Calculated properties

When MnAl [Pm3̄m, No. 221] is calculated with PBE, the magnetic moment per atom is 0.93 μB per atom.
When ZrSi₂O₆ [C222, No. 21] is calculated with PBE (remark: doubtful), the orientationally averaged effective hole mass (harmonic average) is 2.026 m0.